{"compound": "the reaction NiCl2* → NiCl* + Cl* on Ni/Si-terminated NiSi(111) precovered with 2.6 Si per nm²", "system": "1.16 nm² cell", "method": "RPBE//rev-vdW-DF2", "reverse reaction barrier with respect to separately adsorbed products [eV]": 1.03, "TS energy vs. gas-phase reactant [eV]": -2.17, "change in transition-state energy from the clean surface, with both energies relative to the gas [eV]": 0.59}
{"compound": "the reaction TaCl5* → TaCl4* + Cl* on Al-terminated Al3Ta(110) precovered with 4.3 I per nm²", "system": "1.4 nm² cell", "method": "optB88-vdW//rev-vdW-DF2", "remark": "the same calculation in rev-vdW-DF2 missed its lab check on clean surfaces' barriers; the layer rearranges into a higher form than its reference, and a lower one may exist; an adsorbed state may be short-lived", "reverse reaction barrier with respect to separately adsorbed products [eV]": 0.41}
{"compound": "reaction Si2H6* → 2 SiH3* on Ni-terminated δ-Ni2Si(100) (axes b < a < c) precovered with 13.4 Si per nm²", "system": "1.05 nm² surface supercell", "method": "rev-vdW-DF2", "remark": "this method missed its lab check on clean surfaces' barriers; the surface itself rearranges", "reverse reaction barrier with respect to separately adsorbed products [eV]": 2.72}
{"compound": "step HI* → H* + I* on the Si-terminated TaSi2(10-12) surface with a Si precoverage of 7.9 nm⁻²", "system": "1.53 nm² surface supercell", "method": "r2SCAN+rVV10//rev-vdW-DF2", "remark": "the same calculation in rev-vdW-DF2 missed its lab check on clean surfaces' barriers; the surface itself rearranges", "reverse reaction barrier with respect to separately adsorbed products [eV]": 1.32}
{"compound": "the reaction Si3H8* → SiH3SiHSiH3* + H* on Si-terminated NbSi2(10-12) precovered with 5.2 I per nm²", "system": "1.53 nm² cell", "method": "r2SCAN+rVV10//rev-vdW-DF2", "remark": "the same calculation in rev-vdW-DF2 missed its lab check on clean surfaces' barriers; the surface itself rearranges; the layer rearranges into a higher form than its reference, and a lower one may exist", "reverse reaction barrier with respect to separately adsorbed products [eV]": 0.88}
{"compound": "the reaction Si3H8* + Cl* → SiH3SiH2SiH2* + HCl* on Si-terminated PtSi(011) (axes b < a < c) precovered with 6.3 Cl per nm²", "system": "1.58 nm² cell", "method": "r2SCAN+rVV10//rev-vdW-DF2", "remark": "the same calculation in rev-vdW-DF2 missed its lab check on clean surfaces' barriers", "reverse reaction barrier with respect to separately adsorbed products [eV]": 1.46, "change in transition-state energy from the clean surface, with both energies relative to the gas [eV]": 2.02}
{"compound": "the reaction SiH2Cl2* → SiH2Cl* + Cl* on Si-terminated NiSi2(111) precovered with 8.7 Cl per nm²", "system": "1.15 nm² cell", "method": "r2SCAN+rVV10//rev-vdW-DF2", "remark": "the same calculation in rev-vdW-DF2 missed its lab check on clean surfaces' barriers; the surface itself rearranges; the layer rearranges into a higher form than its reference, and a lower one may exist; the barrier may be too high, as the path starts above the reactants' lowest state", "reverse reaction barrier with respect to separately adsorbed products [eV]": 1.53}
{"compound": "SiH2Cl2(a) → SiHCl2(a) + H(a) on Si-terminated Mo3Si(110) predosed to a coverage of 8.9 Cl atoms/nm²", "system": "1.35 nm² surface supercell", "method": "RPBE//rev-vdW-DF2", "remark": "the layer rearranges into a higher form than its reference, and a lower one may exist; the barrier may be too low, as DFT didn't follow the whole path", "reverse reaction barrier with respect to separately adsorbed products [eV]": 0.85}
{"compound": "the reaction SiH2Cl2* → SiHCl2* + H* on Si-terminated C54-TiSi2(111) precovered with 1.7 C6H6 per nm²", "system": "1.82 nm² cell", "method": "RPBE//rev-vdW-DF2", "reverse reaction barrier with respect to separately adsorbed products [eV]": 0.57, "TS energy vs. gas-phase reactant [eV]": 0.28}
{"compound": "Ru(C6H6)(chd)* → Ru(cyclo[CCHCHCHCHCH])(chd)* + H* on Ru(0001) with 3.8 CO/nm² preadsorbed", "system": "1.59 nm² cell, chd: 1,3-cyclohexadiene", "method": "optB88-vdW//rev-vdW-DF2", "remark": "the same calculation in rev-vdW-DF2 missed its lab check on clean surfaces' barriers; an adsorbate's ring lies on the surface, and has nearly left its metal", "reverse reaction barrier with respect to separately adsorbed products [eV]": 3.11}
{"compound": "CH3CH2I* dissociation to CH2CH2I* + H* on Br/Mo(110) with 5.3 Br atoms/nm²", "system": "1.12 nm² surface supercell", "method": "rev-vdW-DF2", "remark": "this method missed its lab check on clean surfaces' barriers; the layer rearranges into a higher form than its reference, and a lower one may exist; an adsorbed state may be short-lived; the saddle is mainly another motion than the bond's breaking; further bonds break past the saddle", "reverse reaction barrier with respect to separately adsorbed products [eV]": 0.20}
{"compound": "conversion of surface-bound CH3CH2I to surface-bound CH3CHI and one H adatom on Ir(111) with acac preadsorbed at an areal density of 3.1 nm⁻²", "system": "1.61 nm² cell, acac: acetylacetonate", "method": "r2SCAN+rVV10//rev-vdW-DF2", "remark": "the same calculation in rev-vdW-DF2 missed its lab check on clean surfaces' barriers; the layer rearranges into a higher form than its reference, and a lower one may exist; the layer rearranges into a lower form than its reference; the layer has a lower arrangement that the search missed; the search may have missed a lower arrangement of the layer", "reverse reaction barrier with respect to separately adsorbed products [eV]": 1.43}
{"compound": "SiH2Cl2* → SiHCl2* + H* on CoSi(100) (Co/Si-terminated) with 2.6 nm⁻² of preadsorbed acetylacetonate", "system": "1.56 nm² cell, acac: acetylacetonate", "method": "rev-vdW-DF2", "remark": "this method missed its lab check on clean surfaces' barriers", "reverse reaction barrier with respect to separately adsorbed products [eV]": 0.93}
{"compound": "HCOOH* dissociation to COOH* + H* on Cl/Rh(211) with 5.6 Cl atoms/nm²", "system": "1.07 nm² surface supercell", "method": "r2SCAN+rVV10//rev-vdW-DF2", "remark": "the same calculation in rev-vdW-DF2 missed its lab check on clean surfaces' barriers; the layer rearranges into a higher form than its reference, and a lower one may exist; the barrier may be too high, as the path starts above the reactants' lowest state; the slab's lower magnetic state isn't used", "reverse reaction barrier with respect to separately adsorbed products [eV]": 0.80}
{"compound": "surface reaction SiH2I2_ad → SiHI2_ad + H_ad on Si-terminated WSi2(112) (tetragonal phase) in the presence of 12.9 coadsorbed O per nm²", "system": "1.24 nm² surface supercell", "method": "optB88-vdW//rev-vdW-DF2", "remark": "the same calculation in rev-vdW-DF2 missed its lab check on clean surfaces' barriers; the surface itself rearranges; may include a further rebuilding of the surface", "reverse reaction barrier with respect to separately adsorbed products [eV]": 1.56, "TS energy vs. gas-phase reactant [eV]": 0.37}
{"compound": "reaction Si2H6* → 2 SiH3* on Si-terminated IrSi(011) (axes b < a < c) precovered with 2.5 CH2CHCH2 per nm²", "system": "1.57 nm² surface supercell", "method": "RPBE//rev-vdW-DF2", "remark": "the path may rise further; only an estimate, as no saddle converged", "reverse reaction barrier with respect to separately adsorbed products [eV]": 2.99}
{"compound": "the reaction CO2* → CO* + O* on Al-terminated RuAl(100) precovered with 11.2 CO per nm²", "system": "1.07 nm² cell", "method": "RPBE//rev-vdW-DF2", "remark": "the layer rearranges into a higher form than its reference, and a lower one may exist", "reverse reaction barrier with respect to separately adsorbed products [eV]": 0.82, "TS energy vs. gas-phase reactant [eV]": 2.34}